Task: estimate the DFT-HSE06 result for interstitial Ta in corundum (alumina) (charge 0, spin 1/2, about C1 symmetry, nucleus: Al with 5 O at 1.84 to 2.09 Å, 2.58 Å from the atom with the most spin) (remark: the isotropic part lacks core polarization).
Answer: ²⁷Al isotropic hyperfine coupling constant -86.8 MHz and axial part b of the aluminum-27 hyperfine interaction (A∥ = A<sub>iso</sub> + 2b) -1.46 MHz

Q: What does DD-PBE0 on HSE06 geometries give for the S-Ca pair (S<sub>N</sub>–Ca<sub>Al</sub>) in wurtzite aluminum nitride (charge +1, spin 1/2, about Cs symmetry, nucleus: Al with 4 N at 1.87 to 1.90 Å, 4.51 Å from the atom with the most spin, mean of 2 alike) (remark: the isotropic part lacks core polarization)?
A: The ²⁷Al isotropic hyperfine coupling constant is 2.03 MHz and the axial part b of the aluminum-27 hyperfine interaction (A∥ = A<sub>iso</sub> + 2b) is 1.73 MHz.

Task: estimate the PBEsol on HSE06 geometries result for Al on Zr's site next to a vacancy of O in monoclinic ZrO2 [P21/c] (charge +2, spin 1/2, on the O site with 3 Zr at a mean 2.09 Å, about C1 symmetry, nucleus: Al with 5 O at 1.85 to 1.91 Å, part of the defect, 1.86 Å from the atom with the most spin) (remark: the isotropic part lacks core polarization).
Answer: ²⁷Al isotropic hyperfine coupling constant -24.3 MHz and axial part b of the aluminum-27 hyperfine interaction (A∥ = A<sub>iso</sub> + 2b) 1.04 MHz